Computed values

When Al:Hf0.5Zr0.5O2 in the antipolar Pbca phase, 12.5 cation% Al, with compensating V_O on 3.12% of O sites (clamped to the polar phase's (001) plane at -2% biaxial strain, in its own lowest orientation, one quasi-random Hf14Zr14Al4O62 cell) is calculated with r²SCAN+rVV10, the Bader charge of Al (average) is 2.59 e, the Bader charge of Hf (average) is 2.72 e, the Bader charge of Zr (average) is 2.68 e and the Bader charge of O (average) is -1.39 e.
We ran HSE06 on r²SCAN geometries on InGaZnO4 (space group R3m) doped with 1.4×10²¹ cm⁻³ Re on 11.1% of the Zn sites (crystal with Ga and Zn in separate layers, periodic array of neutral dopants, at the undoped r2SCAN lattice, site symmetry 1, no spin-orbit coupling) (remark: this method missed its lab check; another form is close in energy, and other methods may prefer it) and found that its computed band-gap change ΔEg for jellium electron doping of the pure host to the same carrier concentration is -0.130 eV, its blue shift of the absorption edge of the undoped host at the same electron concentration in jellium is 1.257 eV, its optical effective mass of the undoped host with the same number of electrons added in a jellium background is 0.443 m0 and its bare free-carrier plasmon energy of the impurity-free host with the same number of added electrons in jellium is 2.06 eV.
When atomic I adsorbed on Si-terminated tetragonal WSi2(112) precovered with 6.4 Br per nm² (1.24 nm² cell) is calculated with rev-vdW-DF2 (remark: the surface itself rearranges; the layer rearranges into a higher form than its reference, and a lower one may exist; the layer has a lower arrangement that the search missed), the net atoms-in-molecules (AIM) charge of the adsorbate is -0.39 e, the ΔΦ (after minus before adsorption) is -0.17 eV and the ω_max of the adsorbate (harmonic) is 145 cm⁻¹.
When the magnesium-nitrogen pair (MgAl–NO) in rhombohedral perovskite LaAlO3 (charge +4, C1 symmetry, local vibrational mode: the 2nd highest of 4 found about its light atoms, mainly a stretch of O-N) is calculated with DFT-r2SCAN, the fraction of the mode's kinetic energy localized on the defect's N atom is 0.55, the fractional contribution to the kinetic energy of the mode from one oxygen atom located 1.30 Å from the defect nitrogen is 0.35, the fractional contribution to the kinetic energy of the mode from one oxygen atom located 1.29 Å from the defect nitrogen is 0.06 and the angle between the c axis and the displacement of the defect N atom is 46 degrees.
We ran HSE06-D3(BJ)//r²SCAN+rVV10 on the ligand transfer F* + In(CH3)3 → CH3* + InF(CH3)2, which hands CH3 to a top Mg atom (originally bonded to 5 F) on MgF2 (110) (1.58 nm² cell) (remark: not checked against measurements; the ligand ends on another atom) and found that its reaction energy at infinite separation of both reactants and products is 1.68 eV.
When the nitrogen-vacancy pair (NO–VIn) in cubic In2O3 (charge +1, spin 1/2, on the In site with 6 O at a mean 2.19 Å, about C1 symmetry, nucleus: In with 6 O at 2.14 to 2.25 Å, 3.0 Å from the atom with the most spin) is calculated with DD-PBE0 on HSE06 geometries (remark: this charge is never the stable one; rough, as it's sensitive to the k-mesh; the isotropic part lacks core polarization), the ¹¹⁵In isotropic hyperfine constant is 154 MHz and the ¹¹⁵In anisotropic HF coupling A_aniso (A∥ = A_iso + 2A_aniso) is 6.08 MHz.
When AlN(0001), with three F for every four top Al atoms, after replacing 1.0 N per nm² by 3 F each (1.00 nm² cell) is calculated with RPBE//r²SCAN+rVV10 (remark: a rebuilt layer, which a real surface needn't reach; the polar slab has an unscreened field), the ΔE_vac vs. the unmodified surface (referenced to the potential deep in the slab) is 0.47 eV.
We ran HISS on a missing scandium atom (VSc) in C-type Sc2O3 (on the Sc site with 6 O neighbours at a mean 2.12 Å, net spin 0 μB at charge +1 and 1 μB at charge 0) (remark: the spin is unsure; may be a broken-symmetry spin state; such values missed their lab check) and found that its energy released on relaxing charge state +1 from the equilibrium geometry of charge state 0 to its own is 1.35 eV, its Huang-Rhys parameter for charge state +1, from the relaxed geometry of charge state 0 is 27, its effective phonon energy at charge +1, +1/0 configuration coordinate is 45 meV, its energy released on relaxing charge state 0 from the equilibrium geometry of charge state +1 to its own is 1.44 eV, its Huang-Rhys parameter for charge state 0, from the relaxed geometry of charge state +1 is 27 and its effective phonon energy at charge 0, +1/0 configuration coordinate is 49 meV.
We ran r²SCAN+rVV10 on rescaled r²SCAN geometries on Br bound to the Si vacancy in cubic CoSi (P213, cubic) (remark: not checked against measurements; the small cell strains the interstitial, raising its energy) and found that its common logarithm of the vacancy content per matrix atom that puts half of the Br in Br–vacancy complexes at 100 °C is -114.0, its common logarithm of the vacancy content per matrix atom that puts half of the Br in Br–vacancy complexes at 400 °C is -63.2 and its common logarithm of the vacancy content per matrix atom that puts half of the Br in Br–vacancy complexes at 800 °C is -39.7.
We ran DD-PBE0 on HSE06 geometries on a silver dopant on a hafnium site (AgHf) in HfZrO4 (Pc, monoclinic) (polar orthorhombic phase, Hf and Zr in alternate (001) planes, charge -2, spin 1/2, about C1 symmetry, nucleus: O with 1 Hf at 2.01 Å, 1 Zr at 2.10 Å and 1 Ag at 2.16 Å, 2.16 Å from the atom with the most spin) and found that its Fermi contact hyperfine coupling a_iso of ¹⁷O is -53.3 MHz, its anisotropic part b of the ¹⁷O hyperfine interaction (A∥ = a_iso + 2b) is -20.9 MHz, its eQV_zz/h at the ¹⁷O nucleus is -3.27 MHz and its spin-up minus spin-down electron count in the atom's Voronoi cell is 0.126 electrons.
We ran r²SCAN ΔSCF on r²SCAN+rVV10 geometries on a Si atom (bonded to H, and to O and 2 Ru of the surface) of intact adsorbed SiH2 on Ru(0001), with a quarter layer of O in hcp hollows (2×2) (coverage 0.99 per nm²) (remark: not checked against measurements; a bond of the surface opens) and found that its EB(Si 2p3/2) + Φ(adsorbate-free surface) − EB(Si 2p3/2 of Si bonded to 2 H in gas-phase SiH2) is -3.40 eV, its initial-state Si 2p3/2 binding energy shift (vs. Si bound to 2 H in gaseous SiH2, work function of the adsorbate-free surface added) is 0.46 eV and its final-state (FS) term of the Si 2p3/2 CLS (ref. Si bound to 2 H in SiH2 gas, adsorbate-free surface WF added) is -3.86 eV.
We ran r²SCAN+rVV10 on the etch step (*Ge)3GeBr + HF(g) → (*Ge)3GeF + HBr(g) (HF replacing Br) on Ge(111) capped by a monolayer of Br, one on each topmost Ge (1.25 nm² cell) and found that its change in zero-point energy from the adsorbed state to the transition state is -0.10 eV, its ΔZPE‡ (separated reactants → TS) is -0.07 eV, its zero-point energy correction to the pre-reaction adsorption energy is 0.03 eV and its zero-point vibrational energy correction to the overall reaction energy, separated reactants to separated products is -0.06 eV.
We ran RPBE//rev-vdW-DF2 on the reaction Zr(C2H5)Cl3* → ZrCl3* + C2H5* on Al-terminated D023-ZrAl3(110) (remark: this method puts whole depositions too far uphill) and found that its ΔEr (each adsorbed species calculated separately) is 0.17 eV.
We ran rev-vdW-DF2 on an ordered monolayer of the phosphonic acid C10H6F17O3P (R-PO(OH)2 → RPO3H* + ½ H2, R = 1H,1H,2H,2H-perfluorodecyl) on bare Cu(110) (2.79 molecules per nm², 1 per cell) (remark: not checked against measurements) and found that its WF of the uncoated surface is 4.72 eV.
We ran HISS on the potassium interstitial (K_i) in the vicinity of the Si(001)–SiO2 interface (structural model 2) (0.4 Å into the amorphous SiO2 from interface 1, bonded to 6 O at charge +1, Fermi level at the VBM of Si, against bcc K) (remark: one site in one model; a hybrid's energy for a metal is a doubtful reference; not checked against measurements) and found that its formation energy (q = +1) is -2.36 eV.
We ran harmonic transition-state theory on r²SCAN+rVV10//rev-vdW-DF2 on the reaction Ir(cyclo[C(CH2)CHCHCHCH])(cod)* → Ir(cod)* + cyclo[C(CH2)CHCHCHCH]* on Ir(100) (cod: 1,5-cyclooctadiene) (remark: the same calculation in rev-vdW-DF2 missed its lab check on barriers; an adsorbate's ring lies on the surface, and has nearly left its metal) and found that its log10 of the forward rate constant in s⁻¹ at 200 °C is 6.7, its log10 of the forward rate constant in s⁻¹ at 300 °C is 8.0 and its log10 of the forward rate constant in s⁻¹ at 400 °C is 8.9.
When a C atom (bonded to 3 H and Al; one of 2 alike) of intact adsorbed AlMe2(OiPr) on HfO2(001) (monoclinic, clean surface) (coverage 0.95 per nm²) is calculated with r²SCAN on r²SCAN+rVV10 geometries (remark: the surface is metastable, as it has a lower form; at best metastable, as a reacted form is lower; a bond of the surface opens), the ground-state Bader charge of C is -0.69 e, the C Bader charge (core-hole state, incl. hole charge) is -1.38 e, the gain in QTAIM electron population of the adsorbate due to the core hole (exaggerates the charge transfer) is 0.12 and the spread of initial-state C 1s binding-energy shifts over like sites (maximum minus minimum) is 0.20 eV.
When gaseous Ru(CO)2(tBu-dad) (name: dicarbonyl(1,4-di-tert-butyl-1,4-diazabutadiene)ruthenium) is calculated with binary-encounter-Bethe (BEB) theory on Hartree-Fock orbitals with an ωB97M-V threshold (remark: not checked against measurements; a ground state's spin is unsure), the peak value of the total electron ionisation cross-section Q_ion is 38.5 Å² and the E(σ_max) for electron-impact ionization is 80 eV.
When the second intermediate in the aqueous cleavage of the Hf-O bond of HfF3-OSi(OH)3 (a cluster model of a silicate of Hf) by HF2⁻ (3 further explicit waters, etchant at 1 mol/L, a path on which the metal first binds the new group; at this point: with the bond whole and a new group other than water on the metal) is calculated with ωB97M-V/SMD//B3LYP-D4, the Wiberg bond index (WBI) for the Hf-O bond to the departing group is 0.64 and the intrinsic atomic orbital (IAO) charge of the departing oxygen is -1.00 e.
We ran DFT-r2SCAN on a Ga atom (bonded to 4 O; 3.96 Å from the defect) at interstitial H (charge -1; as H on metal; nearest metals Ga at 1.6 Å, In at 2.3 Å, Zn at 2.7 Å, In at 2.8 Å and In at 3.3 Å) in non-crystalline In–Ga–Zn oxide with [In]:[Ga]:[Zn] = 3:2:1 (remark: not checked against measurements; a learned potential made the glass; usually not the lowest form at this charge; without the cell's charged background, about 0.2 eV higher per unit of positive charge; with the core hole its sign may differ) and found that its initial-state contribution to the Ga 1s binding energy shift from the average over Ga atoms in the defect-free film is -0.16 eV and its Ga 1s binding energy shift in the initial-state approximation, relative to the same atom without the defect is -0.19 eV.
We ran PBE0-D3(BJ)//ωB97X-D3(BJ) on the gas-phase dissociation BMe3(NHMe2) → BMe2(NHMe2) + CH3 (remark: not checked against measurements) and found that its dissociation energy at 0 K is 3.92 eV.
When an In atom (neighbours O at 2.07, 2.12, 2.12 and 2.19 Å; H at 1.77 Å; nearest metal Zn at 2.86 Å; 1.77 Å from the defect) at interstitial H (charge -1; as H on metal; nearest metals In at 1.8 Å, Zn at 2.4 Å, Zn at 2.5 Å, In at 2.8 Å and Zn at 3.0 Å) in amorphous In-Ga-Zn oxide (In:Ga:Zn = 2:1:3) is calculated with LAK on r²SCAN geometries (remark: such values missed their lab check, which had only other elements; a learned potential made the glass; usually not the lowest form at this charge), the C_Q (e²qQ/h) of ¹¹⁵In is -370 MHz and the ηQ is 0.67.
We ran DFT-HSE06 on near-interface V_N, Si3N4 on the polar faces of Al0.25Ga0.75N (5.5 Å into the amorphous Si3N4 from interface 1, the metal face, (0001), of Al0.25Ga0.75N against Si3N4, at a site bonded to 3 Si) (remark: one site in one model; the defect moves or rebonds away from this site) and found that its total spin magnetisation in charge state 0 is 1 Bohr magnetons, its closest Si–Si distance across the vacancy at charge 0 is 2.37 Å and its largest Hirshfeld atomic magnetic moment, on Si, in charge state 0 is 0.28 Bohr magnetons.
When the 14 non-hydroxyl O atoms (those within 4 Å of the defect) at interstitial H (charge +1; as a hydroxyl; nearest metals Ga at 2.3 Å, Ga at 2.5 Å, In at 2.7 Å, In at 2.8 Å and Ga at 3.3 Å) in amorphous In-Ga mixed oxide with a molar In-to-Ga ratio of 1:1 is calculated with DFT-r2SCAN (remark: not checked against measurements; a learned potential made the glass; includes a lasting rearrangement of the glass; without the cell's charged background, about 0.2 eV higher per unit of positive charge), the mean initial-state chemical shift in O 1s binding energy with respect to the same sites in the defect-free host is 0.11 eV.